Simulation summary

| formula | system | functional | remark | result |
|---|---|---|---|---|
| InGaZnO4 in the amorphous phase | Zn atom (bonded to 4 O; to 5 O without the defect; 2.16 Å from the defect) at an O vacancy (charge +2; the missing O was bonded to 1 Ga and 2 Zn; nearest metals Zn at 2.2 Å, Ga at 2.5 Å, Zn at 2.8 Å, Ga at 3.1 Å and Ga at 3.5 Å) | HSE06 on r2SCAN geometries | such values missed their lab check; a learned potential made the glass | C_Q(⁶⁷Zn) 15.1 MHz |
| amorphous In-Zn oxide (In:Zn = 1:3) | Zn atom (neighbours O at 1.89, 1.99, 2.00 and 2.02 Å; nearest metal Zn at 2.61 Å; 3.93 Å from the defect) at interstitial H (charge +1; as a hydroxyl; nearest metals Zn at 2.5 Å, In at 2.6 Å, Zn at 2.6 Å, Zn at 2.6 Å and Zn at 2.6 Å) | LAK on r2SCAN geometries | such values missed their lab check; a learned potential made the glass | C_Q(⁶⁷Zn) -17.5 MHz; η (EFG) 0.69 |